Computed values

Au4Ag5In3 (space group P3m1) / vdW-DF-cx (remark: doubtful) / density of electronic states g(E) within roughly 0.4 eV on either side of the Fermi level: 0.258 states/eV per atom